In experiments on VC (Fm-3m), the shear modulus is 163 GPa (polycrystal, 298 K) and the Young's modulus is 422 GPa. According to DFT-r2SCAN, cubic VC has a density of states within about 0.2 eV of the Fermi energy of 0.548 states/eV per atom, an average electron speed at the Fermi level of 4.824 10⁵ m/s, a polycrystalline shear modulus in the Voigt-Reuss-Hill approximation of 232.5 GPa, an E_Hill of 562.2 GPa, a c11 of 670.0 GPa and a c12 of 147.7 GPa. At the WC level, Ni3Ru3MoTi (space group P4mm) shows a density of states within about 0.2 eV of the Fermi energy of 0.787 states/eV per atom. At the DFT-PBEsol level, TaCsTe3 (space group P6_3/mmc) shows a density of states within about 0.2 eV of the Fermi energy of 0.413 states/eV per atom, a polycrystalline shear modulus in the Voigt-Reuss-Hill approximation of 10.24 GPa, an E_Hill of 26.10 GPa, a VRH Poisson's ratio of 0.274, an aggregate compressional wave velocity VP of 2.210 km s⁻¹ and a transverse acoustic velocity vT in polycrystalline form of 1.233 km s⁻¹. According to DFT-PBE, a sheet of HfSTe (+0.75% biaxial strain in its plane) has a calculated lowest direct band-gap energy E_dir of 0.768 eV. According to DFT-PBEsol, GaInP2 (space group R-3m) has a density of states within about 0.2 eV of the Fermi energy of 0.529 states/eV per atom, an average electron speed at the Fermi level of 7.090 10⁵ m/s, a ħω_p (directional average) of 7.045 eV, an ωp (basal plane) of 7.033 eV, a free-carrier plasma energy in the c direction of 7.069 eV and a directionally averaged resistivity–mean free path product of 8.554 10⁻¹⁶ Ω m². According to optB88-vdW, Y3TaO7 (space group C2221) (+2% uniaxial strain along [010], other dimensions held) has a hole eff. mass (directional harmonic avg.) of 1.834 m₀. According to HSE06@PBE, NbTaO5 (space group Pmn2_1) (-1.5% biaxial strain in the (001) plane) has a calculated band gap of 3.9 eV. At the HSE06@PBE level, BiNaSeTe (space group P3m1) shows a calculated band gap of 1.1 eV.